{"formula": "cubic strontium manganite", "xc": "HSE", "largest atomic magnetic moment [μ_B]": 2.53, "saturation magnetisation μ_0M_s [T]": 0.00, "lowest energy among non-FM spin configurations, referenced to FM [meV per magnetic atom]": -91, "experiment": "ordered moment = 2.6 μB (cubic, for Mn, 77 K)"}
{"formula": "Co3Mn4O14", "sg": "No. 9", "xc": "r2SCAN+U+rVV10", "remark": "the magnetic order is undecided", "largest atomic magnetic moment [μ_B]": 2.66, "saturation magnetisation μ_0M_s [T]": 0.68, "lowest energy among non-FM spin configurations, referenced to FM [meV per magnetic atom]": 0.0}
{"formula": "BC35N2", "sg": "No. 8", "xc": "r2SCAN+rVV10", "largest atomic magnetic moment [μ_B]": 0.08, "saturation magnetisation μ_0M_s [T]": 0.00, "spin polarization ratio at the Fermi energy (absolute value) [%]": 26, "lowest energy among non-FM spin configurations, referenced to FM [meV per magnetic atom]": 6}
{"formula": "V5O9", "sg": "P-1", "xc": "r²SCAN", "largest atomic magnetic moment [μ_B]": 1.28, "saturation magnetisation μ_0M_s [T]": 0.54, "spin polarization ratio at the Fermi energy (absolute value) [%]": 100, "lowest energy among non-FM spin configurations, referenced to FM [meV per magnetic atom]": 5}